Computed values

| formula | space group | system | method | remark | energy relative to the C222 order [meV/atom] |
|---|---|---|---|---|---|
| TaNb2Si6 | P1 | - | PET-MAD-S 1.6 (machine-learned potential) | - | 0.042 |
| Hg2CdMg2Te5 | C2, No. 5 | - | DFT-r2SCAN | - | -0.224 |
| ordered CaAl1.5Ga2.5 | Pm, No. 6 | - | DFT-r2SCAN | doubtful | 30.16 |
| La2CoIr3B4C2 | P42/nnm | - | BEEF-vdW | doubtful: it includes the strain energy of another functional's geometry | 1.247 |
| Zn3STe2 | I212121 | - | DFT (LDA) | doubtful: it includes the strain energy of another functional's geometry | 9.554 |
| Lu2Co3NiSi4 | Ibam | Ibam order with 25% unlike pairs | PET-OMat-S (machine-learned potential) | - | -3.369 |